Calculated properties

1. monoclinic Hf₁₀PtSb₅ in C2, neutral vacant Hf site (VHf) (6-fold site), pure-element reservoirs, 32-atom supercell: HSE (remark: doubtful: it includes the strain energy of another functional's geometry) E_form 1.69 eV
2. monoclinic Ba₂OsHO₆ in Cm, neutral vacant O site (VO) (site 1 of 5), pure-element reservoirs, 30-atom supercell: HSE (remark: not the ground state; doubtful: it includes the strain energy of another functional's geometry) E_form 3.32 eV
3. Ta2Mo2Se5Te3 in P3m1, neutral Se vacancy (site 2 of 5), 36-atom cell, from the pure elements: r²SCAN (remark: doubtful: it includes the strain energy of another functional's geometry) E_form 3.21 eV
4. hexagonal Sc₄SnC₂Sb in P-6m2, neutral vacant Sc site (VSc) (site 1 of 2), pure-element reservoirs, 32-atom supercell: PET-MAD-S 1.6 (machine-learned potential) E_form 4.86 eV